Calculated properties

1. Cu4Ag2PdIn3Sn2 [Pm]: PBEsol heat of formation 0.0 eV atom⁻¹
2. InPbClI2 [Cmcm], sheet, 2 layers: r2SCAN+rVV10 average nearest-neighbour interatomic distance 3.056 Å, separation of the outermost nuclei along the surface normal 13.51 Å, avg. interlayer spacing 7.448 Å
3. LaZn2In(001) [Pmma], film 23.0 angstroms in thickness: HSE06 DOS within ~0.2 eV of EF 0.348 states/eV per atom
4. In6AlP6As [R3m], gallium substituting for indium (Ga_In) (site 1 of 6), 1 in every 18 substituted: PBEsol (remark: doubtful: it relaxed to a cell whose proportions differ from the given one's by over 8%) ΔE_sub -0.3 eV
5. RbLiTeCl6 [P312]: HSE06 calculated width of the largest electronic gap close to EF 3.910 eV, calculated E_LUMO − E_HOMO 3.910 eV
6. Mg3RuO6 [R-3], osmium substituting for ruthenium (Os_Ru) (site 2 of 2), 1 in every 4 substituted: r2SCAN+rVV10 (remark: doubtful: it includes the strain energy of another functional's geometry) ΔE_sub -1.8 eV
7. strontium carbonate (SrCO3) [Ama2], (110) surface plane, film 8.0 angstroms in thickness: r2SCAN+D4 valence band maximum below the vacuum level 5.6 eV
8. cubic aluminum nitride [F-43m]: PBEsol polycrystalline longitudinal sound velocity 10.51 km s⁻¹, transverse acoustic velocity vT in polycrystalline form 6.049 km s⁻¹, Debye temperature from elastic constants 913.8 K [measured: AlN (P63mc): longitudinal speed of sound = 10.79 km/s (ceramic, average over several tests, plate impact tests), transverse speed of sound = 6360 m/s; AlN (wurtzite, P63mc): Debye temperature = 950 K (0 K, calorimetric)]
9. sodium zirconium chloride (Na2ZrCl6) [R-3], two-dimensional structure, thickness 1 layer: r2SCAN+D3(BJ) direction-averaged hole mass mh (harmonic mean) 5.913 m_e
10. MgZrNi2, slab model of the (010) surface, ~10 Å thick, indexed on the ordered crystal's axes, outermost Mg replaced by In: LDA calculated Eg 0.0 eV
11. Pt2SSe3, two-dimensional structure: HSE06 a-axis lattice constant 6.318 Å, cell length b 7.291 Å, separation of the outermost nuclei along the surface normal 2.679 Å
12. Y2Ga3Al3 [R-3m], neutral yttrium-on-gallium antisite (Y_Ga), 32-atom simulation cell, with respect to the elemental phases: HSE06 (remark: doubtful: it includes the strain energy of another functional's geometry) ΔEf 0.3 eV
13. Au3TaSeS3 [R3m]: HSE06 Debye temperature from elastic constants 176.3 K
14. Ta2Sn3Se10 [P-1], bismuth substituting for tin (Bi_Sn) (site 1 of 2), 1 in every 6 substituted: r2SCAN+D3(BJ) a-axis lattice constant 3.708 Å, cell length b 7.220 Å, lattice parameter c 14.55 Å, average bond length at the dopant site (6 nearest neighbors) 2.845 Å, change in cell volume per atom 1.311 %
15. Ag6InGa8 [R-3], neutral silver-site vacancy (V_Ag), 30-atom simulation cell, with respect to the elemental phases: PET-OMAD-S (machine-learned potential) ΔEf 0.5 eV
16. PdPt2Sb2 [R-3m], gallium substituting for antimony (Ga_Sb), 1 in every 14 substituted: r²SCAN (remark: doubtful) ΔE_sub 0.0 eV
17. Sn3PtS6Te2 [Cm], aluminum substituting for tin (Al_Sn) (next to 4 S and 2 Te), 1 in every 12 substituted: MACE-MPA-0 (machine-learned potential) ΔE_sub -1.1 eV
18. CdInSbS(11-20) [R3m], film 11.0 angstroms in thickness: r²SCAN CBM depth below vacuum 4.0 eV
19. CsHgTlCl6 [P312]: r2SCAN+rVV10 electron effective mass m* 0.98 m_e
20. LuCuAs2 [P4/nmm], gold substituting for copper (Au_Cu), 1 in every 8 substituted: HSE06 ΔE_sub 0.6 eV
21. LiSrBi [P4/nmm]: PBEsol (remark: doubtful) electron effective mass m* 0.14 m_e
22. Sc2V2O7(010) [C2/m], film 13.3 angstroms in thickness: HSE06 (remark: doubtful) valence band maximum below the vacuum level 4.6 eV
23. HfWN2 [P-6]: LAK DOS within ~0.4 eV of EF 0.145 states/eV per atom
24. Al7P5As2 [Cm], neutral aluminum-site vacancy (V_Al) (site 1 of 7), 42-atom simulation cell, with respect to the elemental phases: TM (remark: doubtful: it includes the strain energy of another functional's geometry) ΔEf 5.0 eV
25. LaRuIrB2(100) [I-4m2], film 7.8 angstroms in thickness: HSE06 calculated Eg 0.0 eV
26. BaSrCl4 [R-3m]: LC-ωPBE calculated width of the largest electronic gap close to EF 11.91 eV, calculated E_LUMO − E_HOMO 11.91 eV
27. In3GaN2As2 [Cmm2], neutral As-on-N antisite, 32-atom cell: r²SCAN DOS within ~0.4 eV of EF 0.117 states/eV per atom
28. ScAgP2Se6, Bi substituting for Se in a sheet, 1 in 18: r²SCAN (remark: doubtful) electron work function 5.2 eV
29. LiLa2FeO6 [R-3], bromine substituting for lithium (Br_Li), 1 in every 4 substituted: AM05 (remark: not the ground state; doubtful: the moment doesn't fit the electron count, so bands are partly filled on this k-mesh) calculated E_LUMO − E_HOMO 0.000 eV
30. Ga3BN2As2 [Cm], neutral Ga vacancy (site 3 of 3), 32-atom cell: PBEsol DOS within ~0.4 eV of EF 0.120 states/eV per atom
31. SrZn2Sn2(010) [P21/m], film 6.8 angstroms in thickness: r2SCAN+SOC surface energy γ 0.7 J/m^2
32. lanthanum disilicate (La2Si2O7) [P43212]: PBEsol mean clamped-ion dielectric constant 3.614, mean long-wavelength refractive index 1.901, linear birefringence (e-ray index minus o-ray index) -0.042 [measured: La2Si2O7 (phase not stated): refractive index = 1.762 (at 589 nm, greatest principal value)]